First-principles data

| compound | system | method | remark | result |
|---|---|---|---|---|
| orthorhombic HfO$_2$ (Pca21, No. 29) with 6.25% of its cations replaced by Al, one (001) cation plane being filled before the adjacent one is started, and 1.56% of its O sites left vacant to balance the charge | Hf$_{30}$Al$_2$O$_{63}$ supercell, cell shape and volume relaxed to zero stress | DFT (PBEsol) | not checked against measurements | unit-cell parameter a 5.217 Å; b-axis lattice parameter 5.005 Å; c-axis length 5.033 Å |
| In-doped wurtzite Al$_{0.83}$Sc$_{0.17}$N with In on 16.7% of cation sites | fully relaxed, single Al$_{32}$Sc$_8$In$_8$N$_{48}$ SQS | DFT-LDA | not checked against measurements | unit-cell parameter a 3.222 Å; c-axis length 5.104 Å |